Simulation summary

[LDA] monoclinic Cu4Al4S4TeSe3 (Pm) (remark: doubtful: it includes the strain energy of another functional's geometry): energy of mixing from CuAlSTe and CuAlSSe in the Ama2 structure = 9.952 meV/atom